First-principles data

According to HSE, the random-alloy phase of BaAgP0.5Bi0.5 (P63/mmc, hexagonal) has a calculated energy band gap of 0.51 eV.